Q: What does harmonic transition-state theory on RPBE//rev-vdW-DF2 give for the reaction Ir(EtCp)(cod)* → Ir(cyclo[CCH2CH2CHCHCH2CH2CH])(EtCp)* + H* on Ir(211) precovered with 7.7 CO per nm² (1.82 nm² cell, cod: 1,5-cyclooctadiene) (remark: the barrier may be too high, as the path starts above the reactants' lowest state; any barrier to entering the layer is left out; may be too fast, as any rise to the separated fragments isn't counted)?
A: The log10 of the reactive sticking coefficient at 300 °C, neglecting site blocking by the layer is -38.2.

Q: What does r²SCAN + harmonic transition-state theory give for V_O defect in the interface region of a-La2O3 on a-SiO2 (1.2 Å into the amorphous SiO2 from interface 1, total charge 0, reaction: Si-Si + H2O → Si-OH + H-Si) (remark: one path at one site in one model; a route with other bond changes is lower; the reactants have a lower arrangement; only H's modes are counted; no tunnelling; not checked against measurements)?
A: The ratio of forward rate constants for H and D, kf(H)/kf(D), at 125 °C is 4.8 and the ratio of forward rate constants for H and D, kf(H)/kf(D), at 400 °C is 2.7.